Computed values

BaCaCo$_{2}$O$_{5}$ (space group P4/nbm, No. 125) / r2SCAN+U+rVV10 fit to orders / magnon bandwidth from energy mapping 125 meV / Weiss constant from a fit to ordered spin states -1104 K / magnon velocity from energy mapping 41.5 km/s
K2CrCl4 (space group Cmce) / r2SCAN+rVV10 fit to orders / magnon bandwidth from energy mapping 144 meV / Weiss constant from a fit to ordered spin states 557 K
Cs$_{2}$NiI$_{4}$ (space group I4/mmm, No. 139) / r2SCAN+rVV10 fit to orders / magnon bandwidth from energy mapping 205 meV / Weiss constant from a fit to ordered spin states -918 K / magnon velocity from energy mapping 123.1 km/s
CaCr$_{2}$Se$_{4}$ (space group Fd$\bar{3}$m, No. 227) / r2SCAN fit to orders / magnon bandwidth from energy mapping 92 meV / Weiss constant from a fit to ordered spin states 364 K / spin-wave stiffness D from energy mapping 122 meV Å²
K$_{2}$NiMnCl$_{6}$ (space group P4/mmm, No. 123) / r2SCAN+U+rVV10 fit to orders / magnon bandwidth from energy mapping 128 meV / Weiss constant from a fit to ordered spin states -290 K / magnon velocity from energy mapping 16.2 km/s
cubic perovskite AgNiF$_{3}$ / r2SCAN+U fit to orders / magnon bandwidth from energy mapping 78 meV / Weiss constant from a fit to ordered spin states -325 K / magnon velocity from energy mapping 26.9 km/s / Néel temperature in the mean-field approximation from a fit to the energies of magnetic configurations 303 K
HgFeF$_{5}$ (space group Immm, No. 71) / r2SCAN+U fit to orders / magnon bandwidth from energy mapping 25 meV / Weiss constant from a fit to ordered spin states -259 K / magnon velocity from energy mapping 13.8 km/s / Néel temperature in the mean-field approximation from a fit to the energies of magnetic configurations 225 K